DFT results

crystal & symmetry & theory & result \\
\hline
Ca2ZnGe3 & P6/mmm & r2SCAN meta-GGA & energy of formation -0.52 eV/atom \\
Na3MgNbO5 & P-1 & HSE06 hybrid DFT & calculated band gap 5.24 eV \\
LaAgOSe & P4/nmm, tetragonal & HSE06 hybrid DFT & calculated band gap 2.17 eV \\
SrSnF4 & P4/nmm, tetragonal & r²SCAN+rVV10 & net moment 0.00 μB/atom \\